Calculated properties

Q: What does HSE06 hybrid DFT give for Mg8Ga in I4/mmm?
A: The DOS within ~0.2 eV of EF is 0.325 states/eV per atom.

Task: estimate the DFT-LDA result for Cd_Mo in molybdenum(VI) oxide-II in P21/m (1 in 8) (remark: doubtful: it includes the strain energy of another functional's geometry).
Answer: energy of substitution 10.8 eV

Q: What does HSE06 hybrid DFT give for B_C in Ge2Si5C in Amm2 (1 in 4)?
A: The DOS within ~0.4 eV of EF is 0.115 states/eV per atom.

Task: estimate the r2SCAN meta-GGA result for Zn substituting for Ni (site 1 of 3) in CoNi3CuAl5 in P4mm (1 in 12) (remark: doubtful).
Answer: cell spin magnetic moment 2.174 μ_B

Task: estimate the SCAN+rVV10 result for intermetallic Hf2RhAl3 in R-3m.
Answer: DOS within ~0.4 eV of EF 0.703 states/eV per atom

Task: estimate the r2SCAN meta-GGA result for intermetallic ErRuAuSn in I-4m2 (remark: doubtful: the cell and its end members may not have kept one structure).
Answer: enthalpy of mixing ΔH_mix from the Fm-3m end members ErAu2Sn and ErRu2Sn 192.9 meV per atom

Q: What does rMS-RPBEl give for Sn_Ga in Y4GaTeSe2 in P2/m (1 in 4)?
A: The DOS within ~0.4 eV of EF is 0.360 states/eV per atom.

Task: estimate the HSE06 hybrid DFT result for YFe2GeP in I4mm.
Answer: DOS within ~0.4 eV of EF 0.328 states/eV per atom

Q: What does rVV10 give for neutral Te_Sc (site 2 of 2) in Sc2Bi3SbTe9 in P1 (30-atom cell, from the pure elements)?
A: The ΔEf is 3.5 eV.

Q: What does MS1 give for Pd substituting for Ni in Ti2Ni in Fd-3m (1 in 8)?
A: The DOS within ~0.4 eV of EF is 1.154 states/eV per atom.

Task: estimate the r2SCAN meta-GGA result for neutral Cs_i in CsTiO6I in P312 (27-atom cell).
Answer: largest host-atom relaxation distance 0.527 angstrom

Q: What does DFT-LDA give for Y3Fe2Ge7 in P2/m?
A: The DOS within ~0.4 eV of EF is 0.582 states/eV per atom.

Task: estimate the HSE06+D3(BJ) result for a two-dimensional (2D) nanosheet of titanium diselenide (TiSe2) in P63/mmc (2 layers) (remark: doubtful).
Answer: WF 5.4 eV

Q: What does DFT (PBEsol) give for intermetallic Co4PtAl5 in P4/mmm?
A: The DOS within ~0.2 eV of EF is 0.350 states/eV per atom, the polycrystalline shear modulus in the Voigt-Reuss-Hill approximation is 110.4 GPa, the Hill-averaged Young's modulus is 279.0 GPa, the elastic stiffness coefficient c11 is 350.0 GPa, the elastic stiffness coefficient c12 is 94.80 GPa and the elastic stiffness coefficient c13 is 150.9 GPa.

Q: What does DFT (PBEsol) give for a neutral Zr vacancy (site 1 of 2) in Cr2TiZr2N5 in R3m (40-atom cell) (remark: not the ground state)?
A: The average nearest-neighbor outward relaxation at the defect site is 0.053 angstrom and the largest host-atom relaxation distance is 0.065 angstrom.

Task: estimate the r2SCAN meta-GGA result for neutral N_i in calcium iridium platinum silicide Ca2IrPt3Si4 in P-4m2 (30-atom cell).
Answer: DOS within ~0.4 eV of EF 0.335 states/eV per atom

Task: estimate the SG4 result for Bi_Sn in scandium tin oxide Sc3SnO in C2/m (1 in 6).
Answer: energy of substitution 0.8 eV

Q: What does HSE06 hybrid DFT give for a neutral Ba interstitial in Ba4SbS2 in P21/m (28-atom cell)?
A: The DOS within ~0.4 eV of EF is 0.428 states/eV per atom.

Q: What does HSE06 hybrid DFT give for a neutral In vacancy (site 2 of 5) in In5Al3As8 in Cm (32-atom cell) (remark: doubtful: the moment doesn't fit the electron count, so bands are partly filled on this k-mesh)?
A: The theoretical maximum bandgap in the neighbourhood of the Fermi energy is 0.467 eV, the theoretical energy of the lowest unoccupied state relative to the highest occupied state is 0.000 eV, the cell spin magnetic moment is 1.5 μ_B and the maximum site-projected spin moment is 0.313 μ_B.

Q: What does optB88-vdW give for the (010) surface plane of cadmium mercury zinc sulfide Cd2Hg2ZnS5 in Cm (8.1 Å film)?
A: The theoretical direct band gap is 1.343 eV.

Task: estimate the DFT-LDA result for the (010) surface plane of Ge5Si in P21/m (4.0 Å film, hydrogen-capped).
Answer: CBM depth below vacuum 3.2 eV

Q: What does PET-OMat-S (machine-learned potential) give for V4Fe5Ga in P4/mmm?
A: The elastic stiffness coefficient c44 is 83.06 GPa, the ν (Hill average) is 0.338, the polycrystalline longitudinal elastic wave velocity vl is 5.925 km s⁻¹, the polycrystalline shear wave velocity is 2.929 km s⁻¹ and the Debye temperature from elastic constants is 428.6 K.

Task: estimate the DFT (PBEsol) result for Mn_Ta in L12 TaRh3 in Pm-3m (1 in 8).
Answer: DOS within ~0.4 eV of EF 0.721 states/eV per atom, spin polarisation of the electronic states near the Fermi level 11.06 %, cell spin magnetic moment 3.236 μ_B and maximum site-projected spin moment 3.415 μ_B

Task: estimate the r2SCAN meta-GGA result for As_N in Ca4N2ClI in R-3m (1 in 8).
Answer: energy of substitution 0.5 eV